Relaxed structures from a DFT study of the etch step *Hf + *OH + HF(g) → *Hf-F + H2O(g) (HF turning OH into H2O) on hydroxylated monoclinic HfO2(-111), with 2.3 terminal OH, 2.3 bridging OH and 2.3 H2O per nm²

They can include metastable forms and reference structures, such as a clean host or a free molecule. Learned potentials proposed many of the starting structures, and made any amorphous part.

A slab (FH23Hf36O83), relaxed in r2SCAN+rVV10 with the first 54 atoms held:
143
Lattice="11.8704 0 0 -4.9449 11.0328 0 0 0 25" pbc="T T F"
H 5.781 0.335 6.001
H 0.175 4.016 6.002
H 6.436 7.677 6
H 2.74 1.61 6.149
H 3.403 8.965 6.148
O 3.085 2.509 6.249
H 2.27 3.106 6.204
H 9.008 5.277 6.155
H 8.532 6.772 6.205
O 3.746 9.864 6.249
H 2.931 10.46 6.204
O -2.521 6.178 6.25
O 6.57 0.337 6.549
O 7.226 7.679 6.548
O 0.965 4.016 6.55
H 7.351 2.435 6.778
H 1.745 6.111 6.779
H -3.86 9.795 6.774
O 7.866 3.129 7.224
O 2.26 6.805 7.224
O -3.345 10.486 7.223
O 10.631 0.476 7.784
O 5.025 4.154 7.785
O -0.58 7.831 7.784
O 4.208 0.469 7.934
O -1.397 4.146 7.936
O 4.867 7.824 7.936
Hf 9.511 2.274 8.338
Hf 3.906 5.952 8.338
Hf -1.699 9.63 8.337
Hf 3.778 2.548 8.42
Hf -1.828 6.225 8.42
Hf 4.438 9.903 8.42
O 8.237 0.675 8.486
O 2.632 4.353 8.487
O -2.974 8.031 8.483
Hf 6.253 0.118 8.598
O 1.75 1.951 8.561
Hf 0.649 3.796 8.598
O 8.016 5.628 8.565
Hf 6.913 7.473 8.598
O 2.41 9.307 8.561
Hf 0.501 0.396 8.899
Hf 6.766 4.074 8.9
Hf 1.161 7.751 8.899
O 5.815 2.093 9.198
O 0.21 5.771 9.199
O 6.476 9.449 9.198
O -0.583 2.231 9.48
O 5.682 5.909 9.48
O 0.077 9.586 9.479
O 8.479 3.11 9.806
O 2.873 6.789 9.806
O -2.731 10.466 9.805
O 3.74 2.857 10.461
O -1.861 6.533 10.46
O 4.401 10.212 10.458
O 6.62 0.165 10.837
O 1.017 3.845 10.841
O 7.282 7.516 10.839
O 0.205 0.295 11.022
O 6.469 3.972 11.023
O 0.865 7.647 11.024
Hf 5.46 1.996 11.36
Hf -0.141 5.671 11.359
Hf 6.121 9.351 11.359
O 4.202 0.414 11.588
Hf -0.265 2.297 11.618
O -1.401 4.09 11.585
Hf 6.001 5.973 11.621
O 4.863 7.77 11.591
Hf 0.397 9.65 11.617
O 9.652 1.686 11.829
Hf 8.509 3.488 11.81
O 4.042 5.363 11.825
Hf 2.905 7.167 11.809
O -1.558 9.034 11.83
Hf -2.7 10.84 11.807
Hf 8.393 0.105 12.038
Hf 2.788 3.781 12.047
Hf -2.818 7.453 12.04
O 1.77 1.808 12.392
O 8.036 5.484 12.395
O 2.434 9.166 12.389
O 7.233 1.942 12.572
O 1.628 5.618 12.586
O -3.976 9.292 12.567
O 4.503 2.913 12.944
O 5.167 10.27 12.939
O -1.103 6.561 12.951
O -0.228 2.694 13.632
O 6.032 6.352 13.629
O 0.43 10.041 13.621
O 8.848 3.555 13.942
O 3.241 7.238 13.941
O -2.368 10.907 13.934
O 8.041 0.01 14.19
O 2.422 3.684 14.208
O -3.167 7.362 14.19
Hf 1.49 1.7 14.513
Hf 7.752 5.387 14.524
Hf 2.147 9.069 14.515
O 0.233 0.145 14.811
Hf 7.603 1.979 14.806
O 6.507 3.826 14.842
Hf 2.014 5.675 14.8
O 0.881 7.515 14.766
Hf -3.611 9.331 14.797
O 5.621 1.42 14.93
O 6.277 8.776 14.925
Hf 4.476 3.234 14.978
O 0.045 5.097 15.038
Hf -1.125 6.915 14.974
Hf 5.134 10.586 14.972
Hf -1.265 3.51 15.106
Hf 5 7.185 15.108
Hf -0.607 10.87 15.092
O 4.06 5.284 15.421
O 9.648 1.634 15.469
O -1.565 8.987 15.462
O 3.217 1.625 15.635
O -2.375 5.313 15.635
O 3.885 8.991 15.632
O 0.36 2.572 16.214
O 6.659 6.332 16.199
O 1.034 9.988 16.199
H 7.173 7.023 16.65
H 1.554 10.667 16.662
H 0.897 3.153 16.765
F 1.866 5.883 16.803
O -3.917 9.13 16.849
O 7.295 1.765 16.856
O -0.413 7.09 17.143
O 5.841 10.655 17.139
H 11.14 0.522 17.209
H 5.979 2.671 17.199
O 5.141 3.233 17.153
H 0.442 6.587 17.181
H -0.146 8.021 17.19
H 6.649 10.053 17.193
H 5.42 4.14 17.333
H 8.084 1.762 17.403
H -3.127 9.131 17.396

A slab (FH23Hf36O83), relaxed in r2SCAN+rVV10 with the first 54 atoms held:
143
Lattice="11.8704 0 0 -4.9449 11.0328 0 0 0 25" pbc="T T F"
H 5.781 0.335 6.001
H 0.175 4.016 6.002
H 6.436 7.677 6
H 2.74 1.61 6.149
H 3.403 8.965 6.148
O 3.085 2.509 6.249
H 2.27 3.106 6.204
H 9.008 5.277 6.155
H 8.532 6.772 6.205
O 3.746 9.864 6.249
H 2.931 10.46 6.204
O -2.521 6.178 6.25
O 6.57 0.337 6.549
O 7.226 7.679 6.548
O 0.965 4.016 6.55
H 7.351 2.435 6.778
H 1.745 6.111 6.779
H -3.86 9.795 6.774
O 7.866 3.129 7.224
O 2.26 6.805 7.224
O -3.345 10.486 7.223
O 10.631 0.476 7.784
O 5.025 4.154 7.785
O -0.58 7.831 7.784
O 4.208 0.469 7.934
O -1.397 4.146 7.936
O 4.867 7.824 7.936
Hf 9.511 2.274 8.338
Hf 3.906 5.952 8.338
Hf -1.699 9.63 8.337
Hf 3.778 2.548 8.42
Hf -1.828 6.225 8.42
Hf 4.438 9.903 8.42
O 8.237 0.675 8.486
O 2.632 4.353 8.487
O -2.974 8.031 8.483
Hf 6.253 0.118 8.598
O 1.75 1.951 8.561
Hf 0.649 3.796 8.598
O 8.016 5.628 8.565
Hf 6.913 7.473 8.598
O 2.41 9.307 8.561
Hf 0.501 0.396 8.899
Hf 6.766 4.074 8.9
Hf 1.161 7.751 8.899
O 5.815 2.093 9.198
O 0.21 5.771 9.199
O 6.476 9.449 9.198
O -0.583 2.231 9.48
O 5.682 5.909 9.48
O 0.077 9.586 9.479
O 8.479 3.11 9.806
O 2.873 6.789 9.806
O -2.731 10.466 9.805
O 3.74 2.859 10.461
O -1.861 6.538 10.459
O 4.403 10.213 10.46
O 6.622 0.167 10.837
O 1.017 3.841 10.839
O 7.283 7.517 10.841
O 0.207 0.296 11.022
O 6.47 3.972 11.022
O 0.865 7.649 11.025
Hf 5.46 1.997 11.36
Hf -0.142 5.67 11.361
Hf 6.122 9.351 11.36
O 4.201 0.414 11.582
Hf -0.266 2.298 11.614
O -1.404 4.088 11.572
Hf 6 5.975 11.622
O 4.864 7.772 11.594
Hf 0.4 9.651 11.618
O 9.652 1.688 11.829
Hf 8.508 3.489 11.808
O 4.043 5.365 11.824
Hf 2.902 7.167 11.811
O -1.554 9.033 11.839
Hf -2.698 10.839 11.805
Hf 8.394 0.107 12.041
Hf 2.788 3.788 12.046
Hf -2.814 7.449 12.043
O 1.771 1.807 12.394
O 8.032 5.482 12.399
O 2.438 9.169 12.393
O 7.234 1.944 12.575
O 1.628 5.616 12.573
O -3.975 9.294 12.572
O 4.505 2.913 12.945
O 5.175 10.279 12.941
O -1.118 6.537 12.953
O -0.223 2.709 13.626
O 6.027 6.349 13.633
O 0.438 10.064 13.616
O 8.863 3.553 13.941
O 3.244 7.233 13.941
O -2.371 10.916 13.929
O 8.053 0.018 14.195
O 2.425 3.689 14.206
O -3.166 7.364 14.196
Hf 1.5 1.707 14.5
Hf 7.752 5.392 14.525
Hf 2.142 9.064 14.518
O 0.855 7.522 14.687
O 0.242 0.152 14.846
Hf 7.606 1.979 14.813
O 6.516 3.825 14.841
Hf 2.01 5.684 14.813
Hf -3.612 9.334 14.795
O 5.627 1.424 14.939
O 6.274 8.776 14.917
Hf 4.478 3.233 14.977
Hf -1.122 6.918 14.985
Hf 5.139 10.585 14.974
Hf -1.273 3.514 15.1
O 0.053 5.1 15.073
Hf 4.992 7.187 15.11
Hf -0.606 10.874 15.088
O 4.064 5.269 15.44
O 9.66 1.649 15.502
O -1.573 9.002 15.46
O 3.22 1.626 15.63
O -2.379 5.307 15.635
O 3.888 8.998 15.621
F 0.373 2.586 16.124
O 6.654 6.334 16.204
O 1.03 9.984 16.193
H 7.17 7.032 16.644
H 1.554 10.656 16.662
O 1.95 6.228 16.803
O -3.932 9.086 16.847
O 7.296 1.753 16.861
O -0.407 7.125 17.118
H 5.985 2.666 17.202
O 5.17 3.26 17.154
H 0.527 6.712 17.159
H -0.24 8.076 17.188
H 6.637 9.984 17.192
O 5.815 10.575 17.156
H 11.088 0.438 17.307
H 5.51 4.159 17.266
H 8.088 1.759 17.405
H 2.566 5.823 17.416
H -3.147 9.093 17.401
